Calculations on ScMn₆GaSn₅ (P6̄m2) with DFT-PBE yield a lattice constant a of 5.365 Å and a lattice constant c of 8.881 Å.